Computed values

Al2Ga2N3P (Pmm2); DFT-r2SCAN; lattice parameter along the a axis: 3.319 Å; unit-cell edge length b: 6.688 Å; lattice parameter c: 4.616 Å; crystallographic density D_x: 4.318 g/cm^3; mean nearest-neighbour (NN) spacing: 1.982 Å